Calculated properties

When MoSi3C4 (Fmm2) (Aem2 order) is calculated with hybrid DFT (HSE06) (remark: doubtful: it includes the strain energy of another functional's geometry), the formation enthalpy is 0.15 eV/atom.

We ran DFT (r2SCAN) on CuPdSrAsSb (P4/nmm) and found that its formation enthalpy is -0.70 eV/atom.

When Sr$_2$Ba$_2$Mg$_2$P$_2$BiSb (Cm) is calculated with BLYP (remark: doubtful: it includes the strain energy of another functional's geometry), the formation enthalpy is -1.07 eV/atom.

When C$_4$H$_9$N$_7$ (P2$_1$/m) is calculated with rVV10, the formation enthalpy is -0.02 eV/atom.

We ran mBEEF on Ga$_2$InZn$_3$Co$_8$Ti$_2$ (I4/mmm) (remark: doubtful: it includes the strain energy of another functional's geometry) and found that its formation enthalpy is -0.22 eV/atom.

We ran vdW-DF on IrCu6 (C2/m) (remark: doubtful: it includes the strain energy of another functional's geometry) and found that its formation enthalpy is 0.11 eV/atom.

We ran r2SCAN-L on Sc3Ag3VS8 (R-3m) (remark: doubtful: it includes the strain energy of another functional's geometry) and found that its formation enthalpy is -1.25 eV/atom.

We ran DFT (r2SCAN) on MgPd5Sn (P4/mmm) and found that its formation enthalpy is -0.47 eV/atom.